Calculated properties

Compound & Case & Functional & Remark & Average magnitude of the ¹⁷O quadrupole coupling constant C_Q over all O atoms [MHz] & Average magnitude of C_Q(¹⁷O) for the 46 O atoms bonded to 3 metals [MHz] & Average magnitude of C_Q(¹⁷O) for the 50 O atoms bonded to 4 metals [MHz] \\
\hline
non-crystalline InGaZnO4 formed by cooling at 3 kelvin per picosecond & 96 O atoms, undefected host, quenched structure no. 1 & LAK on r2SCAN geometries & such values missed their lab check; a learned potential made the glass & 3.42 & 4.42 & 2.50 \\